First-principles data

[optB88-vdW//r2SCAN+rVV10] amorphous SiO2 with 4.1 OH per nm², reaction O-H* + MoCl5 → O-MoCl4* + HCl at a full inhibitor layer of benzotriazole (bound by benzotriazole + OH* → C6H4N3* + H2O; 2.1 per nm²), less one molecule per cell,, 1.45 nm² cell (remark: not checked against measurements; one patch of a glass that a learned potential made; the reference layer relaxed to a lower form; the slab has a lower form): ETS relative to the separated reactants = -0.30 eV, activation barrier from the adsorbed state = 0.79 eV, TS energy on the inhibited surface relative to that on the uninhibited surface, each at its best site = 0.33 eV, energy of the adsorbed products relative to the separated reactants = -0.39 eV, reaction energy from the separated reactants to the separated products = -0.09 eV
[r2SCAN+rVV10] Mo native oxide, modeled as a-MoO3 with 4.1 OH/nm², reaction O-H* + Ru(dmbd)(CO)3 → O-Ru(CO)3(dmbd·H)* (Ru(dmbd)(CO)3 = tricarbonyl(2,3-dimethylbutadiene)ruthenium), 1.46 nm² periodic slab model (remark: this method missed its lab check on barriers; a lower path may exist; a structure isn't fully relaxed; one patch of a glass that a learned potential made; the path was followed in a higher electronic state): ETS relative to the separated reactants = -0.20 eV
[r2SCAN+rVV10] a-Al2O3 with an OH site density of 7.2 sites/nm², reaction O-H* + Mo(MeCp)(CO)2(NO) → O-Mo(CO)2(NO)* + MeCpH (Mo(MeCp)(CO)2(NO) = dicarbonyl(methylcyclopentadienyl)(nitrosyl)molybdenum) at a full inhibitor layer of acetylacetone (enol) (bound by Hacac + OH* → C5H7O2* + H2O; 3.6 per nm²), less one molecule per cell,, 1.11 nm² periodic slab model (remark: not checked against measurements; one patch of a glass that a learned potential made; the slab has a lower form): ETS relative to the separated reactants = 1.15 eV, activation barrier from the adsorbed state = 1.82 eV, TS energy on the inhibited surface relative to that on the uninhibited surface, each at its best site = 0.97 eV, energy of the adsorbed products relative to the separated reactants = 0.65 eV, reaction energy from the separated reactants to the separated products = 0.77 eV
[optB88-vdW//r2SCAN+rVV10] bare Co(0001), reaction Ru(EtCp)2 → Ru(EtCp)* + EtCp* (Ru(EtCp)2 = bis(ethylcyclopentadienyl)ruthenium) at a full inhibitor layer of butanethiol (bound by BuSH → C4H9S* + ½ H2; 6.1 per nm²), less one molecule per cell,, 1.47 nm² cell (remark: not checked against measurements; a structure isn't fully relaxed; a surface atom is drawn up, over an unknown barrier; an inhibitor lifts off the surface, over an unknown barrier; from a constrained structure, not a true saddle; includes a rearrangement of the surface; the inhibitors move aside, over an unknown barrier): ETS relative to the separated reactants = 4.22 eV, activation barrier from the adsorbed state = 4.97 eV, TS energy on the inhibited surface relative to that on the uninhibited surface, each at its best site = 4.67 eV
[rev-vdW-DF2//r2SCAN+rVV10] bare Mo(110) surface, reaction Mo(cht)(CO)3 → Mo(cht)(CO)2* + CO* (Mo(cht)(CO)3 = tricarbonyl(cycloheptatriene)molybdenum) at a full inhibitor layer of 3-hexyne (bound by hexyne → C6H9* + ½ H2; 3.3 per nm²), 1.54 nm² periodic slab model (remark: not checked against measurements; a spectator ligand has slipped on or left its metal; an unconfirmed saddle): ETS relative to the separated reactants = 1.86 eV, activation barrier from the adsorbed state = 2.45 eV, TS energy on the inhibited surface relative to that on the uninhibited surface, each at its best site = 6.80 eV
[rev-vdW-DF2//r2SCAN+rVV10] bare Ru(0001), reaction [C6H5N]H* + Hf(NEtMe)4 → [C6H5N]Hf(NEtMe)3* + HNEtMe (Hf(NEtMe)4 = tetrakis(ethylmethylamido)hafnium) at a full inhibitor layer of aniline (bound by aniline → C6H6N* + ½ H2; 1.9 per nm²), 1.57 nm² cell (remark: not checked against measurements): ETS relative to the separated reactants = -0.33 eV, activation barrier from the adsorbed state = 0.68 eV, energy of the adsorbed products relative to the separated reactants = -1.28 eV, reaction energy from the separated reactants to the separated products = -0.70 eV
[r2SCAN+rVV10] bare amorphous HfO2, reaction [C2H6N]* + MoO2Cl2 → Cl* + [C2H6N]MoO2Cl at a full inhibitor layer of (dimethylamino)trimethylsilane (bound by SiMe3(NMe2) → SiC3H9* + C2H6N*; 0.8 per nm²), 1.19 nm² cell (remark: not checked against measurements; from a constrained structure, not a true saddle; one patch of a glass that a learned potential made): ETS relative to the separated reactants = -0.44 eV, activation barrier from the adsorbed state = 1.18 eV
[r2SCAN+rVV10] bare W(110), reaction [C5H4N]* + HfI4 → I* + [C5H4N]HfI3* at a full inhibitor layer of pyridine (bound by pyridine → C5H4N* + ½ H2; 4.7 per nm²), 1.48 nm² cell (remark: not checked against measurements; from a constrained structure, not a true saddle): ETS relative to the separated reactants = 0.96 eV, activation barrier from the adsorbed state = 1.44 eV
[ωB97M-V//r2SCAN+rVV10] amorphous Si3N4 with 4.3 NH2 and 4.3 NH per nm², reaction Ru(tmm)(CO)3 → Ru(tmm)(CO)2* + CO (Ru(tmm)(CO)3 = tricarbonyl(trimethylenemethane)ruthenium) at a full inhibitor layer of HCOOH (bound by HCOOH + NH2* → CHO2* + NH3; 4.3 per nm²), less one molecule per cell,, 1.16 nm² cell (remark: not checked against measurements; an unconfirmed saddle; its edge-sharing tetrahedra may be unusually reactive; one patch of a glass that a learned potential made; the slab has a lower form): ETS relative to the separated reactants = 0.88 eV, activation barrier from the adsorbed state = 1.57 eV, TS energy on the inhibited surface relative to that on the uninhibited surface, each at its best site = 0.03 eV
[r2SCAN+rVV10] bare Cu(111) surface, reaction [C5H9O2]* + Hf(NMe2)4 → NMe2* + [C5H9O2]Hf(NMe2)3* (Hf(NMe2)4 = tetrakis(dimethylamido)hafnium) at a full inhibitor layer of pivalic acid (bound by tBuCOOH → C5H9O2* + ½ H2; 3.4 per nm²), less one molecule per cell,, 1.48 nm² periodic slab model (remark: not checked against measurements; an unconfirmed saddle): ETS relative to the separated reactants = -0.24 eV, activation barrier from the adsorbed state = 1.59 eV
[optB88-vdW//r2SCAN+rVV10] bare C54-TiSi2(001), reaction MoO2Cl2 → MoO2Cl* + Cl* at a full inhibitor layer of ethanol (bound by EtOH → C2H5O* + H*; 5.1 per nm²), less one molecule per cell,, 1.57 nm² cell (remark: not checked against measurements; an unconfirmed saddle; other bonds change too; the inhibitors move aside, over an unknown barrier; the slab has a lower form): ETS relative to the separated reactants = -1.10 eV, activation barrier from the adsorbed state = 0.77 eV
[rev-vdW-DF2 on r2SCAN+rVV10 geometries] low-k organosilicate glass (SiCOH) with a 1:1 CH3:Si ratio (Si22C22O33H66 supercell), reaction Si-CH3 + HF → Si-F + CH4 of one molecule with one Si-CH3 bond, a single typical 1.84 Å bond between the attacked Si (bound to 3 O, 1 C) and the leaving C (bound to 3 H, 1 Si, angles to the bond 109°, 111°, 113°) (remark: barely checked against measurements; the glass is a bond-switching model; probably about 0.2 eV too low, to judge by coupled cluster on molecules): relative TS energy ΔETS (w.r.t. the gas-phase reactant and guest-free glass) = 1.45 eV, activation energy Ea from the lowest-energy pre-reaction state at the bond = 1.85 eV
[r2SCAN on r2SCAN+rVV10 geometries] borophosphosilicate glass with three B and two P to 14 Si (modelled as Si28B6P4O75), reaction P-O + H2 → P-H + H-O of one molecule with one P-O bond, at one 1.58 Å bond picked for a low transition state, with the attacked P bonded to 4 O, and the leaving O to 1 P and 1 Si at an angle of 122° to the bond (remark: barely checked against measurements; the glass is a bond-switching model; probably about 0.2 eV too low, to judge by coupled cluster on molecules; the highest of 3 saddles; the H passes by way of another atom; a higher saddle may lie on the way): relative TS energy ΔETS (w.r.t. the gas-phase reactant and guest-free glass) = 1.07 eV, activation energy Ea from the lowest-energy pre-reaction state at the bond = 1.04 eV
[r2SCAN+rVV10] hydrogenated amorphous silicon carbonitride (SiCN:H) with 39% H (modelled as Si36N22C28H54), reaction Si-H + HCl → Si-Cl + H2 of one molecule with one Si-H bond, lowest found in a search over such bonds (remark: barely checked against measurements; the glass is a bond-switching model; probably about 0.2 eV too low, to judge by coupled cluster on molecules): relative TS energy ΔETS (w.r.t. the gas-phase reactant and guest-free glass) = 0.56 eV
[HSE06-D3(BJ)//r2SCAN+rVV10] hydroxylated m-ZrO2(-111) with 4.5 bridging OH/nm², reaction [C4H9S]* + Ru(tmm)(CO)3 → [C4H9S]Ru(tmm)(CO)2* + CO (Ru(tmm)(CO)3 = tricarbonyl(trimethylenemethane)ruthenium) at a full inhibitor layer of butanethiol (bound by BuSH + OH* → C4H9S* + H2O; 3.0 per nm²), less one molecule per cell,, 1.33 nm² periodic slab model (remark: not checked against measurements; an unconfirmed saddle): ETS relative to the separated reactants = 0.68 eV, activation barrier from the adsorbed state = 1.72 eV
[HSE06-D3(BJ)//r2SCAN+rVV10] Cu2O(100) slab with 5.6 bridge-bonded OH per nm² (native Cu oxide model), reaction O-H* + MoCl5 → O-MoCl4* + HCl at a full inhibitor layer of aniline (bound by aniline + OH* → C6H6N* + H2O; 4.2 per nm²), 1.43 nm² periodic slab model (remark: not checked against measurements): ETS relative to the separated reactants = 1.53 eV, TS energy on the inhibited surface relative to that on the uninhibited surface, each at its best site = 3.54 eV, energy of the adsorbed products relative to the separated reactants = -0.18 eV, reaction energy from the separated reactants to the separated products = 0.14 eV
[rev-vdW-DF2//r2SCAN+rVV10] bare TiN(100), reaction MoCp2H2 → C10H11Mo* + H* (by C-H scission, with the H going to the surface's N; MoCp2H2 = bis(cyclopentadienyl)dihydridomolybdenum), 1.16 nm² cell (remark: r2SCAN+rVV10 missed its lab check on barriers; a higher saddle may lie on the way; crowded by its periodic images): ETS relative to the separated reactants = -0.55 eV